When Zr<sub>4</sub>ZnGeC<sub>2</sub> (space group #187) is calculated with r2SCAN+rVV10 (remark: doubtful: it includes the strain energy of another functional's geometry), the formation energy is -0.79 eV atom⁻¹.
We ran DFT-PBE on Pd<sub>2</sub>Ni<sub>2</sub>SiGe<sub>3</sub> (space group #6) (remark: doubtful: it includes the strain energy of another functional's geometry) and found that its formation energy is -0.35 eV atom⁻¹.
We ran PBE+U on YMn4Co3O12 (space group Im-3) and found that its formation energy is -1.95 eV atom⁻¹.
When PbRb2PBr (space group Cmmm, #65) is calculated with DFT (LDA), the formation energy is -0.76 eV atom⁻¹.
We ran DFT-PBEsol on Pt<sub>2</sub>Cu<sub>3</sub> (space group #139) (remark: doubtful: it includes the strain energy of another functional's geometry) and found that its formation energy is -0.05 eV atom⁻¹.
When TaIrO4 (space group P21/c) is calculated with DFT-r2SCAN (remark: doubtful: it includes the strain energy of another functional's geometry), the formation energy is -1.96 eV atom⁻¹.
When monoclinic BaBiO<sub>3</sub> (space group #12) is calculated with SevenNet-l3i5 (machine-learned potential), the formation energy is -1.82 eV atom⁻¹.
We ran LAK on Cd<sub>2</sub>STe (space group #123) (remark: doubtful: it includes the strain energy of another functional's geometry) and found that its formation energy is -0.45 eV atom⁻¹.